At the r²SCAN + one-dimensional multiphonon theory with HSE06 coupling level, Au on Mg's site in MgO in Fm-3m (net spin 1 μB at charge 0 and 0 μB at charge -1) (remark: depends on where the coupling is taken; such values missed their lab check badly, and real capture can be far faster) shows a direct NMP electron capture cross section, 300 K, charge state 0 of 5.7e-20 cm².
At the harmonic transition-state theory on RPBE//rev-vdW-DF2 level, the reaction Al(CH3)2Cl* → Al(CH3)2* + Cl* on Al-terminated Al3Ti(110) precovered with 3.6 N(CH3)2 per nm² (1.4 nm² cell) (remark: an adsorbed state may be short-lived; the layer rearranges into a higher form than its reference, and a lower one may exist; may be too fast, as any rise to the separated fragments isn't counted; the reactant is unbound in this method, so this means little) shows a log₁₀ of the forward rate constant kf (s⁻¹) at 200 °C of 0.6, a log₁₀ of the forward rate constant kf (s⁻¹) at 300 °C of 2.3 and a log₁₀ of the forward rate constant kf (s⁻¹) at 400 °C of 3.5.
According to r²SCAN+rVV10//rev-vdW-DF2, the reaction AlH3(N(CH3)3)* → AlH3* + N(CH3)3* on Al-terminated Al3Ta(110) precovered with 17.9 Ta per nm² (1.4 nm² cell) (remark: the same calculation in rev-vdW-DF2 missed its lab check on clean surfaces' barriers; further bonds break past the saddle) has an energy of the activated complex relative to the reactant in the gas phase of -3.80 eV and a coverage-induced shift of the transition-state energy from its clean-surface value, both relative to the gas phase of -2.67 eV.
According to DLPNO-CCSD(T)/CBS//B3LYP-D4 plus ωB97M-V/SMD solvation, the aqueous cleavage of the Si-Si bond of Si(SiH3)F2-SiH3 (a cluster model of silicon) by F⁻ (1 further explicit water, etchant at 1 mol/L, associative path) (remark: this method missed its lab check; the change with temperature is unreliable; rough, as its top isn't a saddle; with so few waters the barrier may be far off) has a log10 of the Eyring rate constant per bond (s⁻¹) at 80 °C and 1 M etchant of 3.7.
At the ωB97M-V/SMD//B3LYP-D4 level, H₃PO₄-assisted hydrolysis of the Si–N bond in the silicon oxynitride cluster model Si(OSiH₃)(NH₂)₂-NHSiH₃ in aqueous solution (3 further explicit waters, etchant at 1 mol/L, associative path) (remark: this method missed its lab check; no saddle was found, so a constrained structure stands in for it) shows a ΔG_TS1 relative to the sum of the isolated reactants (Si–O bond making, T = 25 °C) of 12.6 kJ/mol.
According to r²SCAN ΔSCF on r²SCAN+rVV10 geometries, an N atom (in C4H13N2Si; bonded to 2 C and Si; accepting an H bond from O) of the adsorbed product of the step O-H* + SiH(NMe2)3 → O-SiH(NMe2)2* + HNMe2 on hydroxyl-covered anatase TiO₂(001) with a terminal OH density of 4.7 × 10¹⁴ cm⁻² (coverage 0.78 per nm²) (remark: its lab check passed, but had no case like this; the real surface's full reconstruction is left out; the product may have lower forms) has a N 1s BE (vs. E_vac of the adsorbate-free surface, one-point calibration to experiment) of 404.35 eV.
According to PBEsol, polar Pca2₁ HfO₂ with cation-site Y and anion-site F fractions of 3.12% and 1.56% respectively (stress-free, one quasi-random Hf31YO63F cell, single domain, axis 1 the long one and 3 along the polarization as counted from fluorite) (remark: not checked against measurements) has a C11 of 386 GPa, a C22 of 394 GPa, a C33 of 385 GPa, a C23 of 131 GPa, a C13 of 117 GPa and a C12 of 152 GPa.
At the transition-state theory on r²SCAN+rVV10 level, the ligand transfer F* + HCl → Cl* + HF, which hands Cl to a top Sc atom (originally bonded to 6 F) on sixfold-coordinated site on ScF₃(100) (1.62 nm² cell) (remark: this method missed its lab check on barriers; a barrierless path may exist; a higher saddle may lie on the way; a lower path may exist; the products lie above the transition state) shows a base-10 logarithm of the forward rate per unoccupied site in s⁻¹, from the gas at 1 Torr, 350 °C of 4.5.
According to HSE06, an interface-adjacent H interstitial in the SiO₂/GaN(11̄00) heterostructure (3.5 Å into the amorphous SiO2 from interface 2, bonded to 1 O at charge +1, bonded to 1 Si at charge -1) (remark: one site in one model; one charge is only metastable; its depth differs with its charge; this method missed its lab check; includes rebonding) has a mass-weighted displacement ΔQ between charge states +1 and 0 of 3.1 amu^½ Å.
According to optB88-vdW//rev-vdW-DF2, the reaction SiClF3* → SiF3* + Cl* on Si-terminated ZrSi2(021) (axes c < a < b) (remark: the same calculation in rev-vdW-DF2 missed its lab check; DFT didn't follow the whole path) has an Ea from the adsorbed reactant of 0.57 eV and an energy of the activated complex relative to the reactant in the gas phase of 0.24 eV.
According to HSE06 on r²SCAN+rVV10 geometries, Na-Y co-doped wurtzite ZnO with 4.17% Na and 4.17% Y on the cation sites (stress-free, one quasi-random Zn44Na2Y2O48 cell, uniform polarization reversal through the layered hexagonal structure) has a computed band gap (at the transition state) of 2.68 eV.
According to HSE06, the Sc_Si–Mg_Si pair in 4H-silicon carbide (4H polytype, charge +1, spin 2, on the hexagonal site of Si and the quasi-cubic site of Si, about Cs symmetry, nucleus: Sc with 5 C at 2.09 to 2.87 Å, part of the defect, 2.16 Å from the atom with the most spin) (remark: the ground state is unsure) has a net unpaired spin inside the atomic Voronoi polyhedron of 0.133 electrons, an integrated s spin density inside the atomic PAW sphere of 0.008 electrons, an integrated p spin density inside the atomic PAW sphere of 0.038 electrons and a d-orbital spin population in the atom's PAW sphere of 0.121 electrons.